[revTPSS] orthorhombic mercury dichloride (space group Pnma, no. 62) (remark: it relaxed far from the starting structure): calculated band-gap energy = 3.35 eV [experiment: band gap = 4.4 eV]
[vdW-DF3-opt2] rhombohedral Na2MgC2O6 (space group R-3, no. 148): formation energy = -2.02 eV atom⁻¹